Q: What does PBE+D3 give for a free-standing 2D crystal of GaS (gallium monosulfide)?
A: The valence band maximum below the vacuum level is 6.28 eV.

Task: estimate the PBE+D3 result for a sheet of In3GaS4 (remark: doubtful).
Answer: valence band maximum below the vacuum level 6.36 eV

Q: What does HSE06@PBE give for a free-standing 2D crystal of Bi2 Ge1 Te4 (uniaxial strain of +1.6% in the sheet plane, transverse to the shortest primitive vector)?
A: The valence band maximum below the vacuum level is 5.49 eV.

Task: estimate the PBE result for a free-standing 2D crystal of HgCl2 (corrosive sublimate).
Answer: valence band maximum below the vacuum level 7.73 eV

Task: estimate the PBE result for a free-standing 2D crystal of Ge1 Se8 Si1 Sn2 (+2.4% in-plane biaxial strain).
Answer: valence band maximum below the vacuum level 5.96 eV

Q: What does vdW-DF2 give for a sheet of SnO2 (+2% uniaxial strain in its plane, at right angles to a shortest lattice vector)?
A: The valence band maximum below the vacuum level is 8.55 eV.

Q: What does PBE give for a free-standing 2D crystal of Br2 Hf1 N2 Zr1 (uniaxial strain of +3% in the sheet plane, transverse to the shortest primitive vector)?
A: The valence band maximum below the vacuum level is 6.11 eV.

Task: estimate the HSE03 result for a free-standing 2D crystal of S4 Sn1 Zr1.
Answer: valence band maximum below the vacuum level 7.12 eV

Q: What does HSE06 give for a free-standing 2D crystal of Mo1 O6 W1 (+1.5% in-plane biaxial strain) (remark: doubtful)?
A: The valence band maximum below the vacuum level is 8.89 eV.

Task: estimate the HSE06 result for a free-standing 2D crystal of Bi1 Ge1 Sb1 Te4 (remark: doubtful).
Answer: valence band maximum below the vacuum level 5.24 eV

Task: estimate the PBE result for a free-standing 2D crystal of Pt1 Se4 Sn1 (-3% in-plane biaxial strain).
Answer: valence band maximum below the vacuum level 5.27 eV

Task: estimate the WC result for a free-standing 2D crystal of Bi1 Sb1 Se3 (+2.4% in-plane biaxial strain).
Answer: valence band maximum below the vacuum level 5.65 eV

Q: What does PBE give for a sheet of Sn3PtS8?
A: The valence band maximum below the vacuum level is 6.49 eV.

Task: estimate the r2SCAN result for a free-standing 2D crystal of Ca1 Cd1 H4 O4.
Answer: valence band maximum below the vacuum level 4.88 eV

Task: estimate the HSE06 result for a sheet of HfSnS4.
Answer: valence band maximum below the vacuum level 7.17 eV

Task: estimate the PBE result for a free-standing 2D crystal of Ga1 In3 Te4 (+3% in-plane biaxial strain).
Answer: valence band maximum below the vacuum level 5.30 eV

Q: What does PBEsol give for a sheet of Sn3Se5S (+3% biaxial strain in its plane) (remark: doubtful)?
A: The valence band maximum below the vacuum level is 6.30 eV.

Task: estimate the vdW-DF-cx result for a free-standing 2D crystal of TlF (thallium monofluoride).
Answer: valence band maximum below the vacuum level 5.60 eV

Task: estimate the PBE0@PBE result for a free-standing 2D crystal of WS2 (tungsten(IV) sulfide).
Answer: valence band maximum below the vacuum level 6.28 eV

Task: estimate the RPBE result for a free-standing 2D crystal of SnTe (stannous telluride) (uniaxial strain of -0.75% in the sheet plane, transverse to the shortest primitive vector) (remark: doubtful: the k-points may have missed a band edge, or a crossing of bands).
Answer: valence band maximum below the vacuum level 3.76 eV

Q: What does PBE+rVV10L give for a free-standing 2D crystal of TiSe2 (titanium(IV) selenide)?
A: The valence band maximum below the vacuum level is 6.13 eV.

Task: estimate the r2SCAN result for a sheet of VTe2.
Answer: valence band maximum below the vacuum level 5.24 eV

Task: estimate the r2SCAN result for a free-standing 2D crystal of Hf1 S3 Se3 W2 (+1.5% in-plane biaxial strain) (remark: doubtful).
Answer: valence band maximum below the vacuum level 5.89 eV

Q: What does HSE06 give for a free-standing 2D crystal of GaSe (gallium monoselenide)?
A: The valence band maximum below the vacuum level is 6.38 eV.

Q: What does HSE06@PBE give for a free-standing 2D crystal of GeSe (germanium(II) selenide) (uniaxial Δa/a0 = +2.4% at fixed transverse dimensions, with a the shortest lattice vector)?
A: The valence band maximum below the vacuum level is 4.67 eV.

Q: What does PBE0@PBE give for a free-standing 2D crystal of Bi1 Sb1 Se2 Te1 (-2% in-plane biaxial strain)?
A: The valence band maximum below the vacuum level is 6.09 eV.

Task: estimate the optB88-vdW result for a sheet of In2SeS (+1.5% biaxial strain in its plane) (remark: doubtful).
Answer: valence band maximum below the vacuum level 6.13 eV

Q: What does r2SCAN give for a free-standing 2D crystal of Ga1 In3 S1 Se3 (+2.4% in-plane biaxial strain) (remark: doubtful)?
A: The valence band maximum below the vacuum level is 6.09 eV.

Task: estimate the LDA result for a free-standing 2D crystal of Hf1 Se4 Zr1 (+3% in-plane biaxial strain).
Answer: valence band maximum below the vacuum level 5.89 eV

Task: estimate the PBE+SOC result for a sheet of WSSe (-1% biaxial strain in its plane) (remark: doubtful).
Answer: valence band maximum below the vacuum level 4.78 eV

Q: What does PBEsol give for a sheet of ScSbTe3 (remark: doubtful)?
A: The valence band maximum below the vacuum level is 4.50 eV.

Task: estimate the WC result for a sheet of Hf2SnS5Se (remark: doubtful).
Answer: valence band maximum below the vacuum level 6.32 eV